First-principles data

Pnna GeAsSe(001) on Fm-3m TmN(100) | r2SCAN+rVV10 | W_sep: 0.489 J/m² | shortest interatomic distance across the interface: 3.01 angstrom | interfacial dipole: 0.592 eV
rhombohedral C3 Ti5 Zn2 (space group No. 166) | DFT-r2SCAN | computed VBM–CBM gap: 0.00 eV
orthorhombic MgB4 (001) grown on hexagonal BeO (10-10) | r2SCAN+rVV10 | W_sep: 1.48 J/m² | shortest interatomic distance across the interface: 2.07 angstrom | interfacial dipole: 0.305 eV
monoclinic NbSb2 (001) grown on SiC (111)B [F-43m], coincidence cell 2 | r2SCAN+rVV10 (remark: this method failed a lab check: work of separation) | W_sep: 3.33 J/m²
tetragonal V8N (100) grown on monoclinic As2S3 (010) | r2SCAN+rVV10 | shortest interatomic distance across the interface: 2.21 angstrom
orthorhombic FeP2 (010)/monoclinic Ga2O3 (100) interface | r2SCAN+rVV10 with HSE06 band edges | valence band discontinuity ΔEv (positive if higher in FeP2): 2.69 eV | conduction band discontinuity ΔEc (positive if higher in FeP2): 0.132 eV
AlHf4N3 (space group P63/mmc) | DFT-r2SCAN | mass per unit volume: 11.94 g/cm3 | E_hull (compound itself excluded from the hull): 21 meV/atom | cohesive energy: 6.97 eV per atom | electronic DOS g(EF): 0.23 per eV per atom
W (110) on a ZnO (11−20) substrate | r2SCAN+rVV10 with HSE06 band edges | n-type SBH: -0.165 eV [expt.: W on ZnO: Schottky barrier for electrons 0.49 eV ((0001) face, UV ozone cleaned, air exposed; ideality factor 3.2, I-V)]
rhombohedral As1 Ca2 I1 (space group No. 166) | r2SCAN+rVV10 | bulk modulus B0: 36 GPa
Mo (110) on a BaF2 (110) substrate | r2SCAN+rVV10 | interfacial separation: 2.33 angstrom
orthorhombic RuB2 (110) grown on hexagonal InN (11-20) | r2SCAN+rVV10 | shortest interatomic distance across the interface: 1.49 angstrom | interfacial dipole: 0.663 eV
Pnma PtSi(101) on P-4m2 CdZnTe2(100) [zincblende (110)] | r2SCAN+rVV10 (remark: this method failed a lab check: work of separation) | W_sep: 1.20 J/m²
cubic SrTiO3 (100)/orthorhombic Sb2Se3 (100) interface | r2SCAN+rVV10 with HSE06 band edges | valence band discontinuity ΔEv (positive if higher in SrTiO3): -1.41 eV | conduction band discontinuity ΔEc (positive if higher in SrTiO3): 0.581 eV
face-centered cubic Au (111) grown on cubic SrS (100) | r2SCAN+rVV10 | shortest interatomic distance across the interface: 2.69 angstrom | interfacial dipole: 2.00 eV
tetragonal BaTe3 (001)/cubic BaSnO3 (100) interface | r2SCAN+rVV10 with HSE06 band edges | valence band discontinuity ΔEv (positive if higher in BaTe3): 0.716 eV | conduction band discontinuity ΔEc (positive if higher in BaTe3): -0.486 eV
rhombohedral Te4O9 (0001) contacted by face-centered cubic Pb (111) | r2SCAN+rVV10 with HSE06 band edges (remark: this method failed a lab check: a barrier's change between two metals on one substrate) | n-type SBH: 0.272 eV | p-type SBH: 3.35 eV
β-ThCl4 (001) grown on monoclinic Ga2O3 (100) | r2SCAN+rVV10 | W_sep: 0.423 J/m² | shortest interatomic distance across the interface: 2.45 angstrom | interfacial dipole: 0.454 eV
rhombohedral RbLaO2 (10-14)/hexagonal MgTe (11-20) interface | r2SCAN+rVV10 with HSE06 band edges | valence band discontinuity ΔEv (positive if higher in RbLaO2): -1.30 eV | conduction band discontinuity ΔEc (positive if higher in RbLaO2): 0.329 eV
triclinic Bi4O7 (100) grown on rhombohedral GeTe (11-20) | r2SCAN+rVV10 | W_sep: 1.59 J/m² | shortest interatomic distance across the interface: 1.74 angstrom | interfacial dipole: 0.967 eV
hexagonal Hf (10-11) grown on double perovskite Ca3WO6 (10-1) | r2SCAN+rVV10 | shortest interatomic distance across the interface: 2.06 angstrom | interfacial dipole: 1.22 eV
interface of β-(AlxGa1−x)2O3 (x = 0.25) with β-AlxIn1−xGaO3 (x = 0.75) on a (010) β-Al0.5Ga1.5O3 substrate | a dielectric-dependent hybrid + SOC | conduction band discontinuity ΔEc (positive if higher in β-Al0.75In0.25GaO3): 0.0240 eV | computed band gap of β-Al0.5Ga1.5O3: 5.58 eV | computed band gap of β-Al0.75In0.25GaO3: 5.61 eV
face-centered cubic Pt (111) grown on hexagonal TlInS2 (0001) | r2SCAN+rVV10 (remark: this method failed a lab check: work of separation) | W_sep: 1.14 J/m²
tetragonal ZrH2 (101) grown on hexagonal CdSe (10-10) | r2SCAN+rVV10 | shortest interatomic distance across the interface: 2.42 angstrom | interfacial dipole: -1.02 eV
hexagonal MoP (10-10) grown on tetragonal PtS (101) | r2SCAN+rVV10 (remark: this method failed a lab check: work of separation) | W_sep: 1.41 J/m²
Sb3Ta on amorphous HfSiO4 | r2SCAN with HSE06 band edges (remark: a learned potential made the glass; doubtful) | p-type SBH: 4.03 eV
orthorhombic TiGe2 (010) grown on hexagonal MgB2 (10-11) | r2SCAN+rVV10 | W_sep: 1.95 J/m² | shortest interatomic distance across the interface: 2.12 angstrom | Φ(TiGe2) − Φ(MgB2): 1.08 eV
tetragonal SrNb4O6 (001) grown on zircon-type ZrSiO4 (110) | r2SCAN+rVV10 (remark: this method failed a lab check: work of separation) | W_sep: 0.797 J/m²
I41/a SrZnF4(001) on Fd-3m Ge(100) | r2SCAN+rVV10 | W_sep: 0.502 J/m² | shortest interatomic distance across the interface: 2.05 angstrom | interfacial dipole: -1.06 eV
R-3m LaCuO2(01-12) on Cmcm KCuO2(010) | r2SCAN+rVV10 | W_sep: 0.380 J/m² | shortest interatomic distance across the interface: 2.62 angstrom | interfacial dipole: 2.29 eV
cubic RuSi (100) grown on C54 RuAl2 (111) | r2SCAN+rVV10 | W_sep: 3.51 J/m² | shortest interatomic distance across the interface: 2.37 angstrom | interfacial dipole: 0.462 eV
rhombohedral BaTiO3 (11-20) grown on tetragonal CuGaSe2 (110) | r2SCAN+rVV10 | W_sep: 1.07 J/m² | shortest interatomic distance across the interface: 1.89 angstrom | interfacial dipole: -1.48 eV
CdCl2 on MoSi2N4 | HSE06 with r2SCAN's spin-orbit shift | computed band gap of MoSi2N4: 2.40 eV | computed band gap of CdCl2: 5.39 eV